DFT results

| compound | symmetry | case | theory | result |
|---|---|---|---|---|
| trigonal ZnMgO2 | P3m1, #156 | under biaxial strain of +3.6% in the (0001) plane, other dimensions fixed | PBE | mean distance to the nearest neighbour 2.044 Å; shortest distance from Zn to its first shell of neighbours 2.042 Å; longest distance from Zn to its first shell of neighbours 2.059 Å |
| double perovskite BiNaCs2I6 | - | under biaxial strain of +1.5% in the (111) plane, other dimensions fixed | r2SCAN | mean distance to the nearest neighbour 3.346 Å; shortest distance from Bi to its first shell of neighbours 3.079 Å; longest distance from Bi to its first shell of neighbours 3.079 Å |